Simulation summary

1. Mg2PI (space group R3m): HSE06@PBE computed E_g 1.97 eV